FeNi5B6 [Amm2], neutral B vacancy defect (site 2 of 4), 36-atom cell, from the pure elements by DFT-r2SCAN → formation enthalpy 0.27 eV
TlCl [Fm-3m], (110) surface, 11.2 Å film by DFT-r2SCAN → CBM depth below vacuum 3.07 eV
orthorhombic perovskite lead(II) zirconate [Pbam], Sn-for-Pb substitution (8-fold site), 1 in 8 by WC → computed largest gap near EF 2.454 eV, computed electronic gap between occupied and empty levels 2.454 eV
La2ScPd4Sb3 [P-4m2], Ag-for-Pd substitution (site 2 of 3), 6.25% Ag by MGGAC → electronic DOS in a window of about ±0.4 eV centered on the Fermi energy 0.475 states/eV per atom
CaMg3Al8 [P3m1], Sn-for-Al substitution (site 4 of 4), 1 in 24 by PET-OMat-S (machine-learned potential) → substitution energy 0.35 eV
Sn7Ge4Si [P3m1], neutral Sn vacancy defect (site 7 of 7), 36-atom cell by HSE03 → electronic DOS in a window of about ±0.4 eV centered on the Fermi energy 0.228 states/eV per atom
Mg3RhCu2(1 1 0) surface [P4/mmm], 11.1 Å film by rev-vdW-DF2 (remark: doubtful: it includes the strain energy of another functional's geometry) → surface energy per unit area 1.36 J/m2
SrAc2S2H4(1 0 0) surface [I4/mmm], 8.3 Å film by DFT-HSE06 → surface energy per unit area 0.82 J/m2
TiSn2S6 [P-31m] by DFT-HSE06 → computed band gap 0.93 eV
UReB3 [P63/mmc], Zr-for-U substitution, 1 in 12 by DFT-HSE06 → electronic DOS in a window of about ±0.4 eV centered on the Fermi energy 0.288 states/eV per atom
Fe3CoPtNi(1 1 0) surface [P4mm], 3.7 Å film by PET-OMat-S (machine-learned potential) → surface energy per unit area 2.18 J/m2
Rh3Sn4(1 0 0) surface [C2/m], 12.5 Å film by DFT-HSE06 → work function Φ 4.25 eV
VTaO4 [I-4m2], Cd-for-vanadium substitution, 1 in 5 by r2SCAN+rVV10 → electronic DOS in a window of about ±0.4 eV centered on the Fermi energy 0.143 states/eV per atom, near-EF spin polarization 94.64 %, total spin moment per cell 7 μ_B, maximum atom-resolved spin moment 1.428 μ_B
Sb2Se [P-3m1] by HSE06+D3(BJ) → computed electronic gap between occupied and empty levels 0.041 eV
VFe2Pt6 [Fmmm] by DFT-r2SCAN (remark: doubtful) → computed band gap 0.00 eV
Zr2TiAl3 [P63/mmc], neutral Zr-on-Al antisite, 36-atom cell by DFT-PBEsol (remark: doubtful: the average over energy may be far from the value at the Fermi level itself, and can even change the other way) → electronic DOS in a window of about ±0.4 eV centered on the Fermi energy 0.943 states/eV per atom
Cu2SiSSe2 [Cmc21], (100) surface, 11.4 Å film by DFT-HSE06 → CBM depth below vacuum 3.32 eV
Cs2KI3 [P-3m1], (10-10) surface, 13.6 Å film by DFT-HSE06 → computed band gap 3.95 eV
FeCo5Ga6 [C2/m] by DFT-r2SCAN → unit-cell edge length a 6.970 Å, unit-cell edge length b 12.06 Å, c-axis lattice parameter 4.020 Å
Ir2Cu3Al3 [P3m1], neutral Ir vacancy defect (next to 4 Al and 7 Cu), 32-atom cell by DFT-r2SCAN → electronic DOS in a window of about ±0.4 eV centered on the Fermi energy 0.369 states/eV per atom
molybdenum hemicarbide [P-31m], Co-for-Mo substitution, 1 in 18 by DFT-r2SCAN → substitution energy 1.12 eV
CuGa2Te4 [I-42m] by vdW-DF-C09 → electronic DOS in a window of about ±0.4 eV centered on the Fermi energy 0.429 states/eV per atom
tungsten diarsenide [Cmc21] by PET-OMat-S (machine-learned potential) → average volume per atom 17.4 Å^3/atom
Rb3Ag3As2 [R-3m] by DFT-HSE06 → computed band gap 2.00 eV
Mg3WN3 [Cmcm] by DFT-r2SCAN → unit-cell edge length a 8.423 Å, unit-cell edge length b 8.619 Å, c-axis lattice parameter 4.428 Å, calculated density 6.174 g/cm³, ⟨dNN⟩ 2.031 Å, min. internuclear distance 1.950 Å
ordered Cd0.5Zn0.5S [I-42d] by DFT (LDA) → E_form -0.80 eV/atom
ordered Sr0.5Ca0.5Sn3 [R-3m] by DFT-r2SCAN → unit-cell edge length a 6.828 Å, c-axis lattice parameter 34.12 Å, calculated density 6.076 g/cm³, ⟨dNN⟩ 3.178 Å, min. internuclear distance 3.053 Å
CdZn3STe3 [Pm], I-for-Te substitution (site 3 of 6), 1 in 12 by DFT-r2SCAN → substitution energy 1.19 eV
Ba2CdP2 [Cmc21] by DFT-PBEsol → wavenumber of the lowest-lying optical phonon at the Brillouin zone centre (negative if imaginary) 60.45 cm^-1
Pd5Al2(0 0 1) surface [C2/c], 3.6 Å film by DFT-r2SCAN → ⟨dNN⟩ 2.416 Å, z_max − z_min of the slab's atomic positions 2.911 Å, min. internuclear distance 2.318 Å
AgGaSnS4 [I-4], Bi-for-Sn substitution, 1 in 5 by DFT-PBEsol → computed largest gap near EF 0.853 eV, computed electronic gap between occupied and empty levels 0.000 eV
TaV5W6 [Immm], (001) surface, 13.0 Å film by PBEsol+DMFT → computed band gap 0.00 eV